Simulation summary

DFT (LDA) predicts that neutral interstitial lithium in trigonal ZrSrTeO6 (P312) (27-atom cell, μ_i = μ_i(pure element)) (remark: doubtful: it includes the strain energy of another functional's geometry) has a formation energy of -1.87 eV.
SOGGA predicts that the neutral titanium vacancy (8-fold site) in hexagonal Pt3Ti5 (P6_3/mcm) (32-atom supercell, Ti-rich conditions) (remark: doubtful: it includes the strain energy of another functional's geometry) has a formation energy of 2.11 eV.
HSE06+D3(BJ) predicts that the neutral tellurium vacancy (site 1 of 4) in triclinic Ga8Te4Se3S (P1) (32-atom cell, μ_i = μ_i(pure element)) (remark: doubtful: it includes the strain energy of another functional's geometry) has a formation energy of 3.11 eV.
MACE-MPA-0 (machine-learned potential) gives a neutral iron antisite on the cobalt site in tetragonal NiPtCo2Fe4 (P4/mmm) (32-atom cell, μ_i = μ_i(pure element)) a formation energy of 0.12 eV.
OFR2 gives a neutral Rh vacancy (next to 4 Mo and 8 Rh) in MoRh2 (Cmcm) (36-atom cell, Rh-rich) (remark: doubtful: it includes the strain energy of another functional's geometry) a formation energy of 2.53 eV.
rVV10 gives the neutral sulfur vacancy (site 1 of 2) in trigonal ordered SnS0.5Se1.5 (P3m1) (36-atom cell, μ_i = μ_i(pure element)) a formation energy of 1.04 eV.
DFT-HSE06 predicts that a neutral tin antisite on the germanium site (site 3 of 8) in triclinic SnGe4Si (P1) (24-atom cell, μ_i = μ_i(pure element)) (remark: doubtful: it includes the strain energy of another functional's geometry) has a formation energy of 0.15 eV.
optB88-vdW gives a neutral aluminum self-interstitial in orthorhombic ordered In0.2Al0.8N (Imm2) (50-atom cell, μ_i = μ_i(pure element)) (remark: doubtful: it includes the strain energy of another functional's geometry) a formation energy of 5.21 eV.
r2SCAN+D3(BJ) predicts that a neutral aluminum antisite on the titanium site in monoclinic Al2TiCl8 (C2/c) (44-atom cell, μ_i = μ_i(pure element)) has a formation energy of 2.40 eV.
WC predicts that the neutral arsenic vacancy (site 1 of 2) in monoclinic ordered GaAs0.25Sb0.75 (Cm) (32-atom cell, μ_i = μ_i(pure element)) (remark: doubtful: it includes the strain energy of another functional's geometry) has a formation energy of 2.68 eV.
PET-OMat-S (machine-learned potential) predicts that neutral interstitial lithium in hexagonal GdH3 (P-3c1) (24-atom supercell, Gd-rich conditions) has a formation energy of 0.03 eV.
r2SCAN+D3(BJ)-ATM gives the neutral germanium vacancy in orthorhombic In2SnGeP4 (Fmm2) (32-atom cell, μ_i = μ_i(pure element)) (remark: doubtful) a formation energy of 0.97 eV.